First-principles data

Task: estimate the r2SCAN+rVV10 result for Li$_{6}$VPO$_{8}$ (Pm, No. 6) (remark: doubtful).
Answer: CBM effective mass 7.73 m0